Calculated properties

Compound	Symmetry	System	Functional	Static dielectric constant ε0
orthorhombic InZrF5	Imm2	-	PBEsol	12.7
orthorhombic Be2TeSe	Cmmm	-	r2SCAN+D3(BJ)	7.7
monoclinic Cs2AcLaSe4	P2/m	-	PBEsol	12.7
monoclinic CaHfGeO5	C2/c	(001) plane strained biaxially by +2%	PBEsol	20.4